Calculated properties

r2SCAN+D4 predicts that Zr2TeO6 (P2_1/c, monoclinic) (remark: without LO-TO splitting) has a highest Γ-point phonon frequency of 800 1/cm.

r2SCAN+U predicts that the (011) La2MnHfO6 surface (P2_1/c, monoclinic) has a surface energy σ of 1.26 J/m^2.

r2SCAN+rVV10 gives In4AsSe (P-3m1, trigonal) a theoretical density of 6.62 g/cm^3, a decomposition energy (negative if stable) of 44 meV per atom, a crystal binding energy relative to isolated atoms of 3.02 eV per atom and a density of states at the Fermi level of 0.25 per eV per atom.

HSE06, with r2SCAN's spin-orbit correction predicts that HgZnSe2 (Pna21) (wavelength: 670, thickness: 2500, diameter: 30, bias: 5, gap: HSE06, bands: semilocal) has a calculated photodiode band gap of 0.91 eV.

HSE predicts that ordered Na0.5Li0.5Zn2InTe4 (P-4, tetragonal) has a theoretical density of 5.00 g/cm^3 and a decomposition energy (negative if stable) of 28 meV per atom.

HSE predicts that K2MgGeO4 (Pca2_1, orthorhombic) has a calculated minimum direct band gap of 5.35 eV, a theoretical density of 3.19 g/cm^3 and a decomposition energy (negative if stable) of -17 meV per atom.

r2SCAN+U predicts that TiTa2O6 (P4_2/mnm, tetragonal) (spin polarization neglected) has an enthalpy of formation of -3.08 eV per atom.

r²SCAN gives RuP (P-1) a shear modulus of 103 GPa and a Young's modulus E of 268 GPa.

r²SCAN predicts that the (010) Sc3AsSe2 surface (Immm, orthorhombic) has a surface energy σ of 0.60 J/m^2.

r²SCAN predicts that TlAgSc2Te4 (Cmcm) has a net spin moment of 0.00 μB per atom.

r2SCAN+rVV10 predicts that BaHg2Te3 (P-62m, hexagonal) has a theoretical density of 5.66 g/cm^3, a decomposition energy (negative if stable) of 131 meV per atom and a crystal binding energy relative to isolated atoms of 2.53 eV per atom.

r2SCAN+U with independent particles and G0W0's gap gives CaYFeO4 (Cmc21) (gap: G0W0, wavelength: 193, thickness: 500) a difference in optical absorption threshold between polarizations of 0.42 eV, an absorption coefficient at 193 nm of 33.35 per μm, a maximum theoretical power conversion efficiency (PCE) of a solar absorber layer 500 nm thick of 5.2 % and an independent-particle electronic dielectric constant of 4.45.

r²SCAN gives the (10-13) surface of Li2Ti4O9 (P3c1) a surface energy σ of 1.10 J/m^2.

r²SCAN gives the (110) surface of LiGaGe2N4 (I-42m) a surface energy σ of 2.21 J/m^2.

r²SCAN gives Hf3B2C2 (R-3m, rhombohedral) a net spin moment of 0.00 μB per atom.

r²SCAN gives MgZr6Al3C8 (Pm) a calculated band gap of 0.00 eV.

r²SCAN gives Sr4Ga4Al3Ge16 (P-43n, cubic) a theoretical density of 5.11 g/cm^3, a crystal binding energy relative to isolated atoms of 3.68 eV per atom and a density of states at the Fermi level of 0.166 per eV per atom.

strained cells' stresses (r2SCAN+rVV10) predicts that Cu2TiTe3 (Pmmn, orthorhombic) (temperature: 600, bands: hse06, carriers: holes, doping: 19) has a longitudinal modulus M passed to AMSET of 44 GPa.

strained cells' stresses (r2SCAN) gives InS (Pnnm, orthorhombic) (temperature: 600, bands: hse06, carriers: electrons, doping: 19) a longitudinal modulus M passed to AMSET of 53 GPa.

r²SCAN predicts that K2NaPO4 (Pnma, orthorhombic) has a theoretical density of 2.70 g/cm^3, a decomposition energy (negative if stable) of -8 meV per atom and a crystal binding energy relative to isolated atoms of 4.59 eV per atom.

r²SCAN gives La3BeTiS7 (P6_3, hexagonal) a volume of 22.5 A^3/atom.

Boltzmann equation in r2SCAN+rVV10 gives CsRbCdSnTe4 (P-42c, tetragonal) a proportion of κ_L due to wave-like phonon tunnelling at room temperature (Boltzmann equation, r2SCAN) of 10.49 %, a lattice thermal conductivity anisotropy ratio κ_max/κ_min at room temperature (BTE, r2SCAN) of 1.85, a minimum over directions of the lattice thermal conductivity κ_l at room temperature from r2SCAN Boltzmann transport of 0.69 W/(m·K), an average phonon linewidth-to-frequency ratio at room temperature from the Boltzmann transport equation with r2SCAN of 2.44 % and an average κ_lat (r2SCAN+vdW, 300 K) of 0.89 W/(m·K).

r²SCAN predicts that Zr3Nb2 (R-3m) has a theoretical density of 7.26 g/cm^3, a decomposition energy (negative if stable) of 91 meV per atom, a crystal binding energy relative to isolated atoms of 5.90 eV per atom and a density of states at the Fermi level of 1.48 per eV per atom.

r²SCAN predicts that CoPt8 (I4/mmm) has a B_0 of 260 GPa.